First-principles data

* Ba₈N₄BrClI₂ (P2/m): HSE06 ΔEf -1.3 eV atom⁻¹
* Fe₂CuAl₃, (110)-oriented film, about 8 Å thick, with Ag for the outermost Cu: HSE12s mean density of states in a window of roughly ±0.2 eV centred on EF 0.188 states/eV per atom, spin polarization P close to the Fermi level -14.14 %, largest single-site spin moment (m_max) 3.044 Bohr magnetons
* Mg₂Rh₄SnGe (P4/mmm): PBEsol mean density of states in a window of roughly ±0.4 eV centred on EF 0.397 states/eV per atom
* TiSiC₂ (P4̄m2), neutral Ti_{Si} center, 32-atom cell, from the pure elements: vdW-DF-cx (remark: doubtful: it includes the strain energy of another functional's geometry) ΔEf 0.3 eV
* silver indium diselenide (AgInSe₂), (112̄0)-oriented film, about 9 Å thick (on the ordered crystal's own axes), with S for the outermost Se: r2SCAN E_vac − E_CBM 4.7 eV
* Mn₂Cr₃FeO₈ (R3̄m), neutral v_{Cr} center, 28-atom cell: r2SCAN net spin magnetic moment per cell 2.002 Bohr magnetons, largest single-site spin moment (m_max) 4.083 Bohr magnetons
* ScPtIn₂ (I4/mmm), (100)-oriented surface, 9.0 Å film: HSE06 (remark: doubtful) mean density of states in a window of roughly ±0.2 eV centred on EF 0.402 states/eV per atom
* B2 IrAl, Ga_{Ir} center, 1 in 16: MS-B86bl (remark: doubtful: it includes the strain energy of another functional's geometry) substitution energy E_sub 2.6 eV
* Cd₅Zn₃Se₈ (Cm): HISS theoretical widest band gap in the vicinity of the Fermi level 2.078 eV, theoretical HOMO-LUMO gap 2.078 eV
* InAl3P2As2 (Cm): HSE06 lattice parameter along the a axis 13.30 Å, lattice parameter b 4.019 Å, unit-cell edge length c 6.961 Å, crystal density 3.694 g/cm3, average nearest-neighbor distance ⟨dNN⟩ 2.410 Å, cell angle beta (conventional cell) 100.0 degrees
* Sr2PdGa10 (I4/mmm), Na substituting for Sr, 1 in 4: r2SCAN mean density of states in a window of roughly ±0.4 eV centred on EF 0.264 states/eV per atom
* MoFe3Ir12 (P4/mmm): AM05 (remark: not the ground state; doubtful: it includes the strain energy of another functional's geometry) ΔEf -0.1 eV atom⁻¹